ωB97X-D3(BJ) gives gaseous MgH(NH2)⁺ (doublet, cation of: amidohydridomagnesium) a magnesium–hydrogen distance (centre to ligand) of 1.654 angstrom, a R_Mg–N of 2.121 angstrom and a θ_H-Mg-N of 180 degrees.
PBE0-D3(BJ) predicts that gaseous MgHCl has a Mg-H bond length (central atom to ligand) of 1.685 angstrom, a Mg-Cl bond length (central atom to ligand) of 2.187 angstrom, a q_IAO of the central Mg of 1.39 e and a QTAIM charge on the central Mg of 1.60 e.
ωB97X-D3(BJ) gives gaseous MgH (name: magnesium monohydride) a R_Mg–H of 1.734 angstrom.